[hybrid DFT (HSE06)] Rb₃Mn₂Br₇ (rubidium manganese bromide) in I4/mmm, #139 (remark: not the ground state): average volume per atom = 34 Å³ per atom
[DFT-PBEsol] AsCNbZr in P3̄m1, #164, (112̄0) slab, d_slab = 5.0 Å: N(E) within ~0.2 eV of EF = 0.563 states/eV per atom
[PET-OMAD-S (machine-learned potential)] La₂AgSi₂ (lanthanum silver silicide) in C2/m, #12, (010) slab, d_slab = 6.6 Å: γ_surf = 1.1 J m-2
[HSEsol] Y-Ru-Zn compound Y₃Ru₂Zn in P4/mmm, #123, (110) slab, d_slab = 7.2 Å: calculated band gap = 0.0 eV
[r²SCAN+rVV10] Ir3Ni in P4/mmm, (110) surface, 7.6 Å film: N(E) within ~0.2 eV of EF = 1.523 states/eV per atom
[DFT (r2SCAN)] Sr-Cu-Al compound SrCu₂Al₃ in Cmcm, #63, neutral Cu vacancy (V_{Cu}), supercell of 24 atoms: mean radial shift ⟨Δr⟩ of the defect's first neighbours (negative if inward) = -0.039 Å, maximum change in position of a host atom = 0.084 Å
[OFR2] Ca-Pd-Au compound CaPd₂Au₄ in I4/mmm, #139, Cd-for-Pd substitution (Cd_{Pd}), substitution level 1/8 (remark: doubtful: it includes the strain energy of another functional's geometry): substitutional energy = -0.4 eV
[DFT-PBEsol] Mg-Sc-Ga compound MgScGa in P31m, #157, neutral Mg vacancy (V_{Mg}), 27-atom supercell, elemental reference states: energy of formation = 1.6 eV
[rVV10] Cu2GeSeTe2 in Imm2, (010) surface, 12.3 Å film (remark: doubtful: it includes the strain energy of another functional's geometry): γ_surf = 0.5 J m-2
[DFT-PBEsol] Ca-Mg-Cu compound CaMgCu in P2₁/c, #14: minimum optical phonon frequency ω_min at the Γ point (imaginary modes negative) = 80.90 cm⁻¹
[HSE12] In₂CoNiSb₂ (indium cobalt nickel antimonide) in R3m, #160, (112̄0) slab, d_slab = 6.5 Å: N(E) within ~0.2 eV of EF = 0.447 states/eV per atom
[hybrid DFT (HSE06)] Na₂TiO₃ (sodium titanium oxide) in C2/c, #15, (001) slab, d_slab = 10.0 Å: mean nearest-neighbor separation = 1.947 Å, film thickness (nucleus to nucleus) = 9.680 Å, minimum nearest-neighbour distance = 1.729 Å